Compound	Symmetry	Case	Theory	Result
Ba3ZrSn2O9	P-3m1	at 600 K	r²SCAN	cubic forces at classical thermal displacements percent of harmonic 20; four phonon percent of heat carrying phonons scattering 19; tunnelling percent of conductivity 19
Sn4TeS3	Pm	negative charge carriers (e⁻)	HSE06+SOC	highest power factor over relaxation time (300 K) 9.3 ×10¹⁰ W/(m K² s); highest power factor over relaxation time (600 K) 34 ×10¹⁰ W/(m K² s); highest power factor over relaxation time (900 K) 67 ×10¹⁰ W/(m K² s)